compound, space group, case, theory, mean lattice thermal conductivity in HSE06 at 300 K [W/(m K)], lattice thermal conductivity in its worst direction at 300 K by the Boltzmann equation in HSE06 [W/(m K)], ratio of the best direction's lattice thermal conductivity to the worst's at 300 K by the Boltzmann equation in HSE06, "mean width of the phonons, as a share of their frequency, at 300 K by the Boltzmann equation in HSE06 [%]", share of the lattice thermal conductivity that is tunnelling between modes at 300 K by the Boltzmann equation in HSE06 [%]
sodium platinum gallium oxide (NaPtGaO4), "Imma, No. 74", temperature: 300, Boltzmann equation in the hybrid HSE06, 24.1, 18.80, 1.80, 0.92, 1.22